First-principles data

At the rVV10 level, monoclinic strontium nickel iodide (Sr2NiI6) (space group #12) shows a Voigt–Reuss–Hill shear modulus of 11.27 GPa, a Young's modulus (Voigt–Reuss–Hill average) of 29.14 GPa, a highest spin magnetic moment among all atomic sites of 1.304 μB and a ν_VRH of 0.293.
At the HSE06 hybrid DFT level, cubic bismuth yttrium fluoride (BiYF6) (space group #225) shows a theoretical E_g of 6.93 eV.
At the DFT (PBEsol) level, rhombohedral cadmium hafnium nitride (CdHfN2) (space group #166) shows a V/N of 12.5 Å³ per atom.
At the PET-OMat-S (machine-learned potential) level, tetragonal lanthanum ruthenium copper boride (LaRuCuB2) (space group #119) shows a ΔH_f of -0.25 eV/atom.